## Cu2Au2Ga in Cmc21
r²SCAN results
reflectance (λ = 450 nm): 60 %
reflectance (λ = 550 nm): 64 %
reflectance (λ = 633 nm): 67 %
reflectance (λ = 650 nm): 68 %

## orthorhombic Ca1 Pt2 Zn3 in Cmcm
r²SCAN results
reflectance (λ = 450 nm): 46 %
reflectance (λ = 550 nm): 55 %
reflectance (λ = 633 nm): 58 %
reflectance (λ = 650 nm): 59 %

## cubic Ca3 Ga1 Mg1 in Pm-3m
r²SCAN results
reflectance (λ = 450 nm): 50 %
reflectance (λ = 550 nm): 51 %
reflectance (λ = 633 nm): 63 %
reflectance (λ = 650 nm): 67 %

## rhombohedral Lu1 O2 Sc1 in R-3m
r²SCAN results
reflectance (λ = 450 nm): 42 %
reflectance (λ = 550 nm): 52 %
reflectance (λ = 633 nm): 46 %
reflectance (λ = 650 nm): 45 %

## tetragonal Ge2 La1 Ni1 Rh1 in I-4m2
r²SCAN results
reflectance (λ = 450 nm): 44 %
reflectance (λ = 550 nm): 45 %
reflectance (λ = 633 nm): 44 %
reflectance (λ = 650 nm): 44 %

## ZrNbSnC in P-3m1
r²SCAN results
reflectance (λ = 450 nm): 47 %
reflectance (λ = 550 nm): 46 %
reflectance (λ = 633 nm): 49 %
reflectance (λ = 650 nm): 49 %

## hexagonal B2 Nb3 Sn1 in P6_3/mmc
r²SCAN results
reflectance (λ = 450 nm): 46 %
reflectance (λ = 550 nm): 50 %
reflectance (λ = 633 nm): 50 %
reflectance (λ = 650 nm): 50 %

## orthorhombic Nd1 Ni4 Si1 in Cmmm
r²SCAN results
reflectance (λ = 450 nm): 53 %
reflectance (λ = 550 nm): 60 %
reflectance (λ = 633 nm): 63 %
reflectance (λ = 650 nm): 64 %

## tetragonal Bi4 Rh1 in P4/nbm
r2SCAN+rVV10 results
reflectance (λ = 450 nm): 60 %
reflectance (λ = 550 nm): 58 %
reflectance (λ = 633 nm): 58 %
reflectance (λ = 650 nm): 57 %

## orthorhombic Al2 La8 Mg1 in Immm
r²SCAN results
reflectance (λ = 450 nm): 65 %
reflectance (λ = 550 nm): 68 %
reflectance (λ = 633 nm): 68 %
reflectance (λ = 650 nm): 67 %

## Sr2NiZn3Ge4 in P-4m2
r²SCAN results
reflectance (λ = 450 nm): 51 %
reflectance (λ = 550 nm): 45 %
reflectance (λ = 633 nm): 50 %
reflectance (λ = 650 nm): 52 %

## tetragonal B2 Eu1 Ir2 La1 N2 in P4mm
r²SCAN results
reflectance (λ = 450 nm): 34 %
reflectance (λ = 550 nm): 43 %
reflectance (λ = 633 nm): 45 %
reflectance (λ = 650 nm): 45 %